First-principles data

[DFT-PBEsol] YCsO₂ (space group R3̄m, No. 166): CBM effective mass = 0.45 mₑ
[v2-sregTM] Li₂NaN (space group I4̄m2, No. 119) (remark: doubtful: the gap is so narrow that the bands may be inverted): CBM effective mass = 0.14 mₑ
[DFT-PBEsol] GaIn₂YN₄ (space group P3m1, No. 156): CBM effective mass = 0.12 mₑ
[vdW-DF3-opt1] InLaF₆ (space group Fm3̄m, No. 225): CBM effective mass = 0.79 mₑ
[DFT-HSE06] CuCs₅Sb₂ (space group R3̄m, No. 166): CBM effective mass = 0.21 mₑ
[DFT-r2SCAN] TiHfSe₄ (space group P2₁, No. 4): CBM effective mass = 0.74 mₑ
[DFT-PBEsol] Ba2CaB2SeS5 (space group Cm): CBM effective mass = 0.86 mₑ
[DFT-PBEsol] LiRb₂CsF₄ (space group Imm2, No. 44): CBM effective mass = 0.49 mₑ
[BEEF-vdW] LaSbAs₂O₈ (space group I4̄, No. 82): CBM effective mass = 0.71 mₑ
[AK13] RbCsSb₂STe₃ (space group P1, No. 1) (remark: doubtful): CBM effective mass = 0.99 mₑ
[DFT-PBEsol] Be2Zn2Se3S (space group Cm) (remark: doubtful): CBM effective mass = 0.51 mₑ
[BEEF-vdW] HfBi₂CaO₆ (space group R3, No. 146): CBM effective mass = 0.93 mₑ
[DFT-PBEsol] CdPb₂SeSTe (space group Cm, No. 8) (remark: doubtful: the gap is so narrow that the bands may be inverted): CBM effective mass = 0.21 mₑ
[AM05] Y4ScAlN6 (space group C2/m) (remark: doubtful: the gap is so narrow that the bands may be inverted): CBM effective mass = 0.21 mₑ
[HSE06+D3(BJ)] InPS₃ (space group C2/m, No. 12): CBM effective mass = 0.46 mₑ
[DFT-PBEsol] Y₂Si₂Se₇ (space group C2/m, No. 12): CBM effective mass = 0.29 mₑ